[r2SCAN+rVV10 with HSE06 band edges] h-boron nitride in P63/mmc, Hf substituting for B (HfB) (remark: this method missed its lab check): highest thermodynamically stable charge state = 1 e, minimum stable charge state = -1 e
[PBEsol] 4H-SiC(0001) with 1 ML of H atop the surface Si atoms, band of the Si-H stretch of SiH bonded to three C (5 modes per cell) at the reacting site before the step Si-H* + MoO2Cl2 → Si-MoO2Cl* + HCl, A_cell = 1.0 nm² (remark: not checked against measurements; rough, from few k-points): in-plane IR intensity per cell (x + y) = 0.0 km/mol
[r2SCAN+rVV10] α-cristobalite SiO2(101) with 4.9 single silanols per nm², Si atom (in ClH2OSi; bonded to H, O and Cl, and to O of the surface) of the adsorbed product of the step O-SiHCl2* + H2O → O-SiHCl(OH)* + HCl (earlier: SiHCl3 binds at O-H and loses Cl as HCl), coverage 0.61 per nm² (remark: the product may have lower forms): Si-H bond distance = 1.46 angstrom, Si-O bond distance = 1.63 angstrom, Si-Cl bond distance = 2.05 angstrom, Si–O bond length to the surface = 1.61 angstrom, Δz above the uppermost heavy atom of the adsorbate-free surface = 1.5 angstrom
[r2SCAN + Boltzmann transport with a constant mean free path] TaRhSi in Pnma, r2SCAN-optimized geometry with lattice parameters b < a < c (remark: this method missed its lab check; the mean Hall coefficient's sign depends on the scattering that is assumed; the bands' parts of the mean Hall coefficient nearly cancel, so unequal scattering could change even its sign): 295 K ordinary Hall coeff. (low field, B along a, − for electrons, + for holes) = 10.1 ×10⁻¹⁰ m³/C, ordinary low-field Hall coefficient R_H for B ∥ b at 295 K (negative for electrons) = 15.3 ×10⁻¹⁰ m³/C, ordinary Hall coefficient R_0 in the low-field limit (T = 295 K, H ∥ c, negative for electrons) = -6.40 ×10⁻¹⁰ m³/C, 295 K ordinary Hall coeff. (low field, avg. over directions, − for electrons, + for holes) = 6.33 ×10⁻¹⁰ m³/C